{"compound": "triclinic NbTiBiO6", "space_group": "P1", "method": "GW (G0W0@r²SCAN)", "theoretical Eg^dir [eV]": 4.18, "spectral weight of the quasiparticle peak at the VBM": 0.76, "CBM quasiparticle weight Z": 0.76, "theoretical band gap including spin-orbit coupling [eV]": 3.88, "theoretical spin-orbit-corrected direct band-gap energy [eV]": 4.07}
{"compound": "orthorhombic ZnLuRbO3", "space_group": "Cmcm", "method": "HSE", "theoretical Eg^dir [eV]": 4.41, "theoretical band gap including spin-orbit coupling [eV]": 4.27}
{"compound": "CuAu-I Ga0.5Al0.5As", "method": "GW (G0W0@r²SCAN)", "theoretical Eg^dir [eV]": 2.14, "spectral weight of the quasiparticle peak at the VBM": 0.78, "CBM quasiparticle weight Z": 0.79, "theoretical band gap including spin-orbit coupling [eV]": 1.99, "theoretical spin-orbit-corrected direct band-gap energy [eV]": 2.04}
{"compound": "Cs2CdH2Br6", "space_group": "C2/m", "method": "HSE", "theoretical Eg^dir [eV]": 3.92, "theoretical band gap including spin-orbit coupling [eV]": 3.80}
{"compound": "orthorhombic KRbTeO4", "space_group": "Ama2", "method": "r²SCAN", "theoretical Eg^dir [eV]": 3.51, "theoretical band gap including spin-orbit coupling [eV]": 3.49}
{"compound": "monoclinic SrScP2O8", "space_group": "C2/m", "method": "HSE", "theoretical Eg^dir [eV]": 2.34}
{"compound": "hexagonal GaFrGe", "space_group": "P-6m2", "method": "HSE", "theoretical Eg^dir [eV]": 0.43, "theoretical band gap including spin-orbit coupling [eV]": 0.00}
{"compound": "tetragonal Mn4Nd8Ba5O21", "space_group": "I4/m", "method": "r²SCAN+U", "remark": "4f levels left out", "theoretical Eg^dir [eV]": 2.17}
{"compound": "LiYNpS4", "space_group": "Imma", "method": "HSE", "theoretical Eg^dir [eV]": 2.73}
{"compound": "monoclinic Cd2Fr2Te3", "space_group": "C2/m", "method": "HSE", "theoretical Eg^dir [eV]": 1.65, "theoretical band gap including spin-orbit coupling [eV]": 1.48, "theoretical spin-orbit-corrected direct band-gap energy [eV]": 1.48}
{"compound": "triclinic NpNiLi2O6", "space_group": "P1", "method": "HSE", "theoretical Eg^dir [eV]": 1.70, "theoretical band gap including spin-orbit coupling [eV]": 1.64}
{"compound": "lawsonite (CaAl2Si2O7(OH)2·H2O)", "space_group": "Cmcm", "method": "HSE", "theoretical Eg^dir [eV]": 7.18, "theoretical band gap including spin-orbit coupling [eV]": 7.18}
{"compound": "monoclinic NpLi3Sb2Se6", "space_group": "C2/m", "method": "HSE", "theoretical Eg^dir [eV]": 2.03}
{"compound": "monoclinic Pu2SrRb3O9", "space_group": "Cm", "method": "HSE", "theoretical Eg^dir [eV]": 2.45}
{"compound": "monoclinic C10H16N4O5", "space_group": "C2/c", "method": "r²SCAN+rVV10", "theoretical Eg^dir [eV]": 3.97}
{"compound": "triclinic Rb2W2O3(O2)4·3H2O", "space_group": "P-1", "method": "HSE", "theoretical Eg^dir [eV]": 4.85, "theoretical band gap including spin-orbit coupling [eV]": 4.77, "theoretical spin-orbit-corrected direct band-gap energy [eV]": 4.79}